crystal & system & theory & remark & C_Q (e²qQ/h) of ⁷¹Ga [MHz] & η (EFG) \\
\hline
amorphous InGaZnO4 (cooled at 3 K/ps) & Ga atom (bonded to 4 O; 3.10 Å from the defect) at an O vacancy (charge 0; the missing O was bonded to 1 In, 1 Ga and 1 Zn; nearest metals In at 1.7 Å, Zn at 2.0 Å, Ga at 2.1 Å, Zn at 2.8 Å and Ga at 3.1 Å) & DFT-r2SCAN & such values missed their lab check; a learned potential made the glass; it may ionize in a larger cell & 32.1 & 0.72 \\